r²SCAN gives Pd₂CuAu₃In₃ (#189) a size of the In NMR quadrupolar coupling C_Q of 128 MHz and a max. NQR freq. (In) of 20.7 MHz.
r²SCAN predicts that BaCa2Mg2Sn2 (R-3m) has a size of the Ca NMR quadrupolar coupling C_Q of 0.494 MHz, a max. NQR freq. (Ca) of 0.106 MHz, a principal component of the electric field gradient at the magnesium site of 0.57 ×10²¹ V/m², a Mg quadrupolar asymmetry parameter η_Q of 0.00, a size of the Mg NMR quadrupolar coupling C_Q of 2.72 MHz and a max. NQR freq. (Mg) of 0.817 MHz.
r²SCAN predicts that CuBr (#194) has a size of the Br NMR quadrupolar coupling C_Q of 195 MHz and a max. NQR freq. (Br) of 97.7 MHz.
r²SCAN predicts that LaPdCu (#12) has a size of the Pd NMR quadrupolar coupling C_Q of 125 MHz, a max. NQR freq. (Pd) of 37.1 MHz, a principal component of the electric field gradient at the copper site of 4.29 ×10²¹ V/m², a Cu quadrupolar asymmetry parameter η_Q of 0.04, a size of the Cu NMR quadrupolar coupling C_Q of 22.8 MHz and a max. NQR freq. (Cu) of 11.4 MHz.
r²SCAN gives TiPtZn (P63/mmc) a size of the Zn NMR quadrupolar coupling C_Q of 13.0 MHz and a max. NQR freq. (Zn) of 3.91 MHz.
r2SCAN+rVV10 gives Cs₄BiSbCl₁₂ (#141) a size of the Bi NMR quadrupolar coupling C_Q of 15.6 MHz, a max. NQR freq. (Bi) of 2.60 MHz, a principal component of the electric field gradient at the antimony site of 0.54 ×10²¹ V/m², a Sb quadrupolar asymmetry parameter η_Q of 0.00, a size of the Sb NMR quadrupolar coupling C_Q of 7.14 MHz and a max. NQR freq. (Sb) of 2.14 MHz.
r2SCAN+rVV10 predicts that Ca4BiSbS (I4mm) has a size of the Sb NMR quadrupolar coupling C_Q of 160 MHz, a max. NQR freq. (Sb) of 48.1 MHz, a principal component of the electric field gradient at the sulfur site of 4.28 ×10²¹ V/m², a S quadrupolar asymmetry parameter η_Q of 0.00, a size of the S NMR quadrupolar coupling C_Q of 7.18 MHz and a max. NQR freq. (S) of 3.59 MHz.
r²SCAN predicts that ScRhCuZn (#119) has a size of the Zn NMR quadrupolar coupling C_Q of 6.29 MHz and a max. NQR freq. (Zn) of 1.89 MHz.